Simulation summary

Task: estimate the r2SCAN+rVV10 on r2SCAN geometries result for Ru interstitial in a-Y2Si2O7 (charge +4, Fermi level at the gap centre, ⟨lowest-energy site⟩ averaged over the simulation cells) (remark: not checked against measurements; a learned potential made the glass).
Answer: solution energy relative to bulk Ru 5.71 eV and E_sol (ref. free Ru atom) -0.96 eV

Task: estimate the optB86b-vdW on r2SCAN geometries result for the Co_Ta defect in TaN (P-6m2) (remark: not checked against measurements).
Answer: dissolution energy of Co with elemental bulk Co and Ta as reference states 3.44 eV

Task: estimate the r2SCAN+rVV10 on rescaled r2SCAN geometries result for N trapped at a vacancy in Pt (Fm-3m) (N next to 4 Pt, including the vacancy's formation, N taken from N2 gas) (remark: not checked against measurements; run without spin, though r2SCAN would give the crystal moments; a site further from the vacancy may bind it more).
Answer: energy of solution ΔE_sol (ZPE not included) 2.55 eV and dissolution energy with r2SCAN zero-point correction 2.60 eV

Q: What does r²SCAN give for H trapped at a vacancy of Ta in TaB2 (P6/mmm) (H next to 1 B, including the vacancy's formation, H taken from H2 gas, removed Ta referred to the pure element) (remark: not checked against measurements; the real crystal is probably full of vacancies, unlike this ideal one)?
A: The energy of solution ΔE_sol (ZPE not included) is 1.64 eV and the solution energy E_sol including zero-point energy is 1.71 eV.